Calculated properties

Co substituting for Ni at the (101) twin boundary in MnP-type NiSi, 0.99 solute atoms per nm² | DFT (r2SCAN) (remark: not checked against measurements; a lower structure may exist; the solute's site lies off the boundary plane) | ΔE_seg, most stable site, referenced to the like site in bulk NiSi (negative for binding) 0.08 eV